Calculated properties

amorphous Al0.8P0.2O1.7 in contact with GaN by r²SCAN with hybrid band edges (remark: a learned potential made the glass; this method missed its lab check) → ΔEv (barrier for holes) 1.393 eV
a-Sb0.52Te0.48 by r²SCAN with HSE06's shift (remark: a learned potential made the glass; this method failed a lab check: Tauc gap, between like materials) → calculated optical band gap (Tauc) 0.433 eV
Cs2Ac2IrO7 (R-3c), 193Ir Mössbauer spectrum by r²SCAN → Mössbauer quadrupole splitting of iridium 0.91 mm/s, electric field gradient (EFG) Vzz at iridium nuclei 5.92 ×10²¹ V/m², Ir-site field-gradient asymmetry parameter 0.02
IrNiSi2 (Pmm2) by r²SCAN → electric field gradient (EFG) Vzz at iridium nuclei -13.5 ×10²¹ V/m², Ir-site field-gradient asymmetry parameter 0.81
Li4ZrRuO6 (C2) by r²SCAN → mean Bader charge on lithium atoms 0.90 e, mean Bader charge on zirconium atoms 2.59 e, mean Bader charge on ruthenium atoms 1.74 e, mean Bader charge on oxygen atoms -1.32 e
ordered Mg0.2Hg0.8S (I-4m2), holes in the valence band by HSE06 + spin-orbit coupling → Seebeck coefficient S at T = 600 K and doping concentration 1e+18 cm⁻³ 648 μV K⁻¹, Seebeck coefficient S at T = 600 K and doping concentration 1e+19 cm⁻³ 450 μV K⁻¹, Seebeck coefficient S at T = 600 K and doping concentration 1e+20 cm⁻³ 256 μV K⁻¹, Seebeck coefficient S at T = 600 K and doping concentration 1e+21 cm⁻³ 94 μV K⁻¹
LaPdAs (P63/mmc), electrons by r²SCAN + spin-orbit coupling (remark: The undoped crystal's own electrons and holes change the coefficient by 10 μV/K or more up to 10²¹ per cm³ at 300 K, up to 10²¹ at 600 K and up to 10²¹ at 900 K, and the second set's often at heavier doping and lower temperature too. Those values, of which some even have their sign reversed, hang on the overlap, and on giving electrons and holes the same relaxation time. r2SCAN can close a real gap. HSE06 gives these bands no gap) → Seebeck coefficient S at T = 300 K and doping concentration 1e+18 cm⁻³ -8 μV K⁻¹
HgCu2GeTe2Se2 (C2) by r²SCAN+rVV10 → absolute value of eQV_zz/h at the mercury nucleus 66.8 MHz, highest nuclear quadrupole resonance frequency of mercury 34.1 MHz, Ge-site field-gradient asymmetry parameter 0.19
Rh3FeSc4 (I4/mmm) by r²SCAN → cell volume per atom 16.6 Å³/atom
AgSr5 (C2/m) by r²SCAN → electronic DOS at the Fermi energy 0.77 per eV per atom
orthorhombic silver aluminate, aluminum-site vacancy by HSE → (+/0) charge transition level above the VBM 0.66 eV, donor ionization energy (+/0) 1.73 eV
BaAu2Sn2 (I4/mmm) by r²SCAN → electric field gradient (EFG) Vzz at gold nuclei -7.82 ×10²¹ V/m², Au-site field-gradient asymmetry parameter 0.00